Computed values

| Formula | Symmetry | Case | Functional | Remark | Result |
|---|---|---|---|---|---|
| In₄Pd₅Sc | P4/mmm, tetragonal | neutral In-on-Sc antisite defect (In_Sc), 40-atom supercell, elemental reference states | r2SCAN meta-GGA | - | formation energy 0.65 eV |
| ordered CsCl₀.₇₅Br₀.₂₅ | I4/mmm, tetragonal | - | r2SCAN meta-GGA | doubtful | hole eff. mass (directional harmonic avg.) 1.696 m0 |
| Al₂B₄N₃P₃ | C222, orthorhombic | neutral N vacancy (V_N) (next to 2 B), supercell of 48 atoms | r2SCAN meta-GGA | - | total magnetization of the cell 0.926 μB; largest single-site spin moment (m_max) 0.103 μB |
| GeBiSbTe₄ | C2/m, monoclinic | free-standing 2D crystal, 2-layer-thick film | rev-vdW-DF2 | - | hole eff. mass (directional harmonic avg.) 0.264 m0 |